ordered Pt2Sn0.5Ge0.5 in C2/c, monoclinic by r²SCAN -> plasma frequency 5.23 eV, rms Fermi velocity 9.91 ×10⁵ m/s, resistivity times mean free path 18.5 ×10⁻¹⁶ Ω m², lowest plasma frequency 4.62 eV, highest plasma frequency 5.54 eV, resistivity times mean free path along best axis 16.4 ×10⁻¹⁶ Ω m²